Computed values

[DFT-PBEsol] GaBAsSb (Pmm2, orthorhombic) (remark: doubtful): density of states within about 0.2 eV of the Fermi level = 0.064 states/eV per atom
[SCAN] NbMo3 (P2/m): density of states within about 0.2 eV of the Fermi level = 0.471 states/eV per atom, mean Fermi velocity = 7.667 10⁵ m/s